Computed values

Within r2SCAN, with a whole hole, NbSeS2 [P2_1/m] (element: S, hole: whole) is found to have a first-inflection energy of the sulfur K absorption edge with a full 1s core hole of 2469.9 eV, a position of the lowest-energy peak in the sulfur K-edge X-ray absorption spectrum calculated with a full 1s core hole of 2471.8 eV, a cross-section σ at the first sulfur K-edge NEXAFS peak with a full 1s hole of 0.169 Mb and an energy of the strongest S K-edge peak (full core hole) of 2471.8 eV.